[r²SCAN] ordered ZnGa4.5Al0.5 (P4/mmm, no. 123): ratio of absorption cross-section to particle volume for a small sphere suspended in water at wavelengths of 400 to 700 nm = 2.5 μm²/μm³, ratio of absorption cross-section to particle volume for a small sphere suspended in water at wavelengths of 700 to 1350 nm = 0.56 μm²/μm³
[r2SCAN+U] BaV13O18 (P-1, no. 2): 24 component of the elastic stiffness tensor in Voigt notation = 6.9 GPa, 25 component of the elastic stiffness tensor in Voigt notation = 15.5 GPa, 26 component of the elastic stiffness tensor in Voigt notation = 10.2 GPa, 34 component of the elastic stiffness tensor in Voigt notation = -12.6 GPa, 35 component of the elastic stiffness tensor in Voigt notation = -25.8 GPa, 36 component of the elastic stiffness tensor in Voigt notation = -10.8 GPa
[r2SCAN+rVV10] La2AsBr2 (P-3m1, no. 164): average La Bader charge = 1.67 e, average As Bader charge = -1.84 e, average Br Bader charge = -0.75 e
[r²SCAN] Y3Pt2 (R-3, no. 148): absorptive part of the interband relative permittivity at 0.5 eV = 86, absorptive part of the interband relative permittivity at 0.75 eV = 52, absorptive part of the interband relative permittivity at 1 eV = 39, absorptive part of the interband relative permittivity at 1.25 eV = 29, absorptive part of the interband relative permittivity at 1.5 eV = 24, absorptive part of the interband relative permittivity at 2 eV = 16
[r²SCAN] LaInS3 (P21/m, no. 11): 11 component of the elastic stiffness tensor in Voigt notation = 88.9 GPa, 12 component of the elastic stiffness tensor in Voigt notation = 37.0 GPa, 13 component of the elastic stiffness tensor in Voigt notation = 57.0 GPa, 22 component of the elastic stiffness tensor in Voigt notation = 124 GPa, 23 component of the elastic stiffness tensor in Voigt notation = 62.3 GPa, 33 component of the elastic stiffness tensor in Voigt notation = 133 GPa
[r²SCAN] Pb2ZnPuO8 (C2/m, no. 12): spacing between the uppermost valence band and the next one of like spin = 0.37 eV
[r²SCAN] MgPd5Ag2 (I4/mmm): spectral reflectance R(λ) at 450 nm = 56 %, spectral reflectance R(λ) at 550 nm = 61 %, spectral reflectance R(λ) at 633 nm = 63 %, spectral reflectance R(λ) at 650 nm = 64 %
[r2SCAN+U] PbV(PO4)2 (C2/m): density-of-states mass of conduction electrons = 12 m₀, 300 K effective density of conduction-band states NC = 9.9e+20 cm^-3, splitting between the lowest CB and the next like-spin CB = 0.07 eV, mh = 8.0 m₀, density of states effective mass of holes = 14 m₀, effective DOS Nv (T = 300 K) = 1.3e+21 cm^-3